Simulation summary

α-gallium nitride, Au interstitial, charge +2, spin 1/2, about Cs symmetry, nucleus: Ga with 4 N at 1.94 to 1.96 Å, 3.24 Å from the atom with the most spin by HSE06 (remark: the isotropic part lacks core polarization) -> gallium-69 hyperfine parameter along the principal axis of weakest coupling -4.92 MHz, gallium-69 hyperfine parameter along the principal axis of second-strongest coupling -5.94 MHz, gallium-69 hyperfine parameter along the principal axis of strongest coupling -6.37 MHz